Calculated properties

Crystal & Space group & Theory & Result & measured \\
\hline
Tl$_2$CdTe$_4$ & I$\bar{4}$, tetragonal & r2SCAN+rVV10 & density ρ 6.81 g cm⁻³; decomposition energy (negative if stable) 81 meV per atom; cohesive energy E$_c$ 2.52 eV per atom & - \\
Sc$_2$CuIn & Fm$\bar{3}$m, cubic & r²SCAN & density ρ 5.59 g cm⁻³; decomposition energy (negative if stable) 72 meV per atom; cohesive energy E$_c$ 3.96 eV per atom; density of states at the Fermi energy 0.59 per eV per atom & - \\
Pb$_2$PtSn$_3$O$_{12}$ & Cmmm, orthorhombic & r2SCAN+rVV10 & density ρ 8.60 g cm⁻³; cohesive energy E$_c$ 4.58 eV per atom & - \\
NiIn$_3$ & Pnma, orthorhombic & r²SCAN & density ρ 8.38 g cm⁻³; decomposition energy (negative if stable) 51 meV per atom; cohesive energy E$_c$ 3.06 eV per atom; density of states at the Fermi energy 0.34 per eV per atom & - \\
BaY$_3$Pt$_4$ & Pmmn, orthorhombic & GGA-PBEsol & density ρ 10.60 g cm⁻³; decomposition energy (negative if stable) 44 meV per atom; density of states at the Fermi energy 0.60 per eV per atom & - \\
BaCr$_4$S$_7$ & P2$_1$/c, monoclinic & r²SCAN & density ρ 4.10 g cm⁻³; decomposition energy (negative if stable) 8 meV per atom; cohesive energy E$_c$ 4.36 eV per atom & - \\
CaTa$_2$O$_4$ & Cmcm, orthorhombic & r²SCAN & density ρ 9.25 g cm⁻³; decomposition energy (negative if stable) 361 meV per atom; cohesive energy E$_c$ 6.77 eV per atom; density of states at the Fermi energy 0.28 per eV per atom & - \\
Y$_8$Bi$_5$Ge$_3$Te$_{24}$ & Cm, monoclinic & r2SCAN+rVV10 & density ρ 6.25 g cm⁻³; decomposition energy (negative if stable) 81 meV per atom; cohesive energy E$_c$ 3.86 eV per atom; density of states at the Fermi energy 0.37 per eV per atom & - \\
Sc$_2$VO$_5$ & Cmc2$_1$, orthorhombic & r2SCAN+rVV10 & density ρ 3.75 g cm⁻³; decomposition energy (negative if stable) 66 meV per atom; cohesive energy E$_c$ 6.84 eV per atom & - \\
ScPt$_7$ & Fm$\bar{3}$m, cubic & r²SCAN & density ρ 18.83 g cm⁻³; decomposition energy (negative if stable) 26 meV per atom; cohesive energy E$_c$ 6.03 eV per atom; density of states at the Fermi energy 1.06 per eV per atom & - \\
MgTe$_2$O$_5$ & Pbcn, orthorhombic & r²SCAN & density ρ 5.11 g cm⁻³; decomposition energy (negative if stable) 10 meV per atom; cohesive energy E$_c$ 4.16 eV per atom & - \\
Ga$_2$GeO$_5$ & Pnnm, orthorhombic & r²SCAN & density ρ 4.94 g cm⁻³; decomposition energy (negative if stable) 14 meV per atom; cohesive energy E$_c$ 4.94 eV per atom & density = 4.98 g/cm³ \\